{"formula": "CuNiSb₂", "sg": "P3̄m1", "case": "+2% (112̄0) biaxial strain", "xc": "PBEsol", "calculated electronic band gap [eV]": 0.00}